First-principles data

crystal  space group  functional  average volume per atom [A^3/atom]
Co₄ZnGa₅  P4/mmm, No. 123  r2SCAN meta-GGA  12.4